DFT results

capacitor at V = 0 (film: wurtzite Al0.67Sc0.33N (0001), both electrodes: TiN (111) with Ti termination), 8 cation planes thick, ordered alloy with zigzag chains of the rarer cation, rock-salt TiN strained to fit the film, abrupt single-domain model, with Pt in place of the metal of the electrode's first plane at its top interface by r2SCAN+rVV10 (remark: not checked against measurements; the electrode is strained by up to 5.6%; an electrode reconstructed; such voltages were far off in lab checks, mostly with the wrong sign) -> built-in voltage (top electron barrier minus bottom, at zero displacement field) 0.76 V
short-circuited Pt(111)/Hf0.5Zr0.5O2(111)/Pt(111) capacitor with the film in the ferroelectric Pca2_1 phase, 6 cation planes thick, ordered alloy, fcc Pt strained to fit the film, abrupt single-domain model, polarization counted from cubic fluorite, with Nb in place of all the outermost cations and 1/2 O added for each outermost cation at its top interface by r2SCAN+rVV10 (remark: not checked against measurements; an electrode reconstructed; rough, as the potential in the film isn't linear; such voltages were far off in lab checks, mostly with the wrong sign) -> built-in voltage (top electron barrier minus bottom, at zero displacement field) -0.51 V